{"formula": "wurtzite AlP", "xc": "r2SCAN", "me* [m₀]": 0.32}
{"formula": "ordered Hf0.25Zr0.75O2", "sg": "R-3m", "xc": "r2SCAN", "me* [m₀]": 0.93}
{"formula": "Ca4KAsO3", "sg": "P-6m2", "case": "-3% biaxial strain in the (10-10) plane", "xc": "mBJ", "me* [m₀]": 0.75}
{"formula": "SnSr2S4", "sg": "Ama2", "case": "-1.2% biaxial strain in the (010) plane", "xc": "PBEsol", "me* [m₀]": 0.42}
{"formula": "Pb3CdSTe3", "sg": "Pmm2", "xc": "PBEsol", "me* [m₀]": 0.52}
{"formula": "AlLuLa2O6", "sg": "C2/m", "xc": "TPSS", "me* [m₀]": 0.99}
{"formula": "Al2B3N3P2", "sg": "Cm", "case": "at 10 GPa", "xc": "r2SCAN", "remark": "doubtful", "me* [m₀]": 0.47}
{"formula": "CrI2", "sg": "P21", "case": "+4.5% biaxial strain in the (010) plane", "xc": "SCAN", "remark": "doubtful", "me* [m₀]": 1.39}
{"formula": "NbTaLi2O6", "sg": "R3", "case": "+0.75% biaxial strain in the (11-20) plane", "xc": "PBEsol", "me* [m₀]": 1.10}
{"formula": "W2Mo2S5Se3", "case": "sheet", "xc": "optB88-vdW", "me* [m₀]": 0.46}
{"formula": "Ti2PbBaO6", "sg": "Amm2", "xc": "PBEsol", "me* [m₀]": 0.75}
{"formula": "TiHfBiNaO6", "sg": "F-43m", "xc": "r2SCAN", "remark": "doubtful", "me* [m₀]": 0.30}
{"formula": "ZrSiO4", "sg": "I41/amd", "case": "-0.75% uniaxial strain along [001]", "xc": "PBEsol", "remark": "doubtful", "me* [m₀]": 2.76}
{"formula": "CuBiSO", "sg": "P4/nmm", "xc": "optB88-vdW", "remark": "doubtful", "me* [m₀]": 0.25}
{"formula": "V2MgO6", "sg": "C2/m", "case": "at 2.5 GPa", "xc": "PBE", "remark": "doubtful", "me* [m₀]": 2.41}
{"formula": "Pb5S2Se2Te", "sg": "I4mm", "xc": "PBEsol", "me* [m₀]": 0.88}